formula & symmetry & case & functional & DOS within ~0.4 eV of E$_F$ [states/eV per atom] \\
\hline
B2 PdAl & Pm-3m & Bi substituting for Pd, 1 in 16 & LDA & 0.300 \\
V5BGe3 & P63/mcm & Ti substituting for V (8-fold site), 1 in 20 & SCAN+rVV10 & 0.651 \\